crystal  symmetry  system  theory  remark  isotropic ¹⁷⁷Hf hyperfine coupling a [MHz]  axial ¹⁷⁷Hf hyperfine coupling b (A∥ = a + 2b) [MHz]
o-HfO₂  #29  Ti_Hf-Hᵢ, charge 0, spin 1/2, about C1 symmetry, nucleus: Hf with 7 O at 2.05 to 2.30 Å, 3.37 Å from the atom with the most spin  DD-PBE0 on HSE06 geometries  hardly checked against measurements for such a metal; the electron may be partly the host's own; the isotropic part lacks core polarization  4.93  0.21